Calculated properties

| formula | symmetry | system | theory | remark | energy of formation [eV] |
|---|---|---|---|---|---|
| cubic K2TaNbO6 | No. 225 | neutral V_K, 40-atom cell, μ_i = μ_i(pure element) | RPBE | doubtful: it includes the strain energy of another functional's geometry | 3.4 |
| MnBiS2Cl | C2/m | neutral Bi-on-Mn antisite (next to 4 Cl and 2 S), 30-atom cell, from the pure elements | PBEsol | - | 1.4 |
| trigonal InGaSSe | No. 156 | neutral Se_S (site 4 of 4), 48-atom cell, μ_i = μ_i(pure element) | SevenNet-0+D3(BJ) (machine-learned potential) | - | 0.2 |
| trigonal NiS | No. 164 | neutral N_i, 36-atom supercell, Ni-rich conditions | SevenNet-l3i5 (machine-learned potential) | - | 1.6 |
| fluorite-type CoSi2 | Fm-3m | neutral B interstitial, 48-atom cell, from the pure elements | RPBE | doubtful: it includes the strain energy of another functional's geometry | 1.5 |
| trigonal TiPdGe | No. 157 | neutral Pd_Ge (next to 6 Pd and 3 Ti), 27-atom cell, μ_i = μ_i(pure element) | PET-MAD-S 1.6 (machine-learned potential) | - | 0.9 |
| tetragonal CoNi2S4 | No. 141 | neutral V_Ni, 28-atom cell, μ_i = μ_i(pure element) | PW91 | doubtful: it includes the strain energy of another functional's geometry | 2.0 |
| trigonal ZnCd5Te6 | No. 157 | neutral Zn_Cd (site 2 of 2), 36-atom cell, μ_i = μ_i(pure element) | r²SCAN+D4 | doubtful: it includes the strain energy of another functional's geometry | 0.0 |
| ScPb2TaO6 | Amm2 | neutral Pb vacancy, 30-atom cell, from the pure elements | PBEsol | - | 4.0 |
| monoclinic NbS2Cl2 | No. 12 | neutral V_S (site 1 of 2), 30-atom cell, μ_i = μ_i(pure element) | PET-OMat-S+D3(BJ) (machine-learned potential) | - | 1.2 |
| monoclinic ScAlN2 | No. 12 | neutral V_Sc, 36-atom supercell under +1% (11-20) biaxial strain ({110} of the parent cubic lattice), pure-element chemical potentials | PET-OMat-S (machine-learned potential) | - | 8.3 |
| monoclinic TaNb3Se8 | No. 10 | neutral V_Se (site 4 of 4), 24-atom cell, μ_i = μ_i(pure element) | PBEsol | - | 3.1 |